First-principles data

Task: estimate the hybrid DFT (HSE06) result for trigonal Cl₈CsCu₂Ni in P-3.
Answer: computed Eg 0.00 eV

Q: What does DFT (r2SCAN) give for Zr4Cu2In5 in P2/m?
A: The computed Eg is 0.00 eV.